amorphous HfO2 film surface with an areal OH density of 6.7/nm², reaction HfCl4 → HfCl3* + Cl* at a full inhibitor layer of 1,2,4-triazole (bound by triazole + OH* → C2H2N3* + H2O; 4.2 per nm²), 1.19 nm² slab cell, gas phase at 10 Pa; transition-state theory on HSE06-D3(BJ)//r2SCAN+rVV10 (remark: not checked against measurements; one patch of a glass that a learned potential made; with estimated vibrations); log10 k_fwd (k_fwd in s⁻¹, adsorbed reactant) at 250 °C -10.2
TiN(100) (clean surface), reaction [C4H9S]* + WOCl4 → Cl* + [C4H9S]WOCl3 at a full inhibitor layer of butanethiol (bound by BuSH → C4H9S* + ½ H2; 5.6 per nm²), 1.78 nm² slab cell, gas phase at 10 Pa; transition-state theory on rev-vdW-DF2//r2SCAN+rVV10 (remark: not checked against measurements; from a constrained structure, not a true saddle; the adsorbed precursor is ionized, so this holds only at about one per cell; the reference layer relaxed to a lower form; the top may be a constrained point on the way into the layer; with estimated vibrations); log10 k_fwd (k_fwd in s⁻¹, adsorbed reactant) at 400 °C -4.4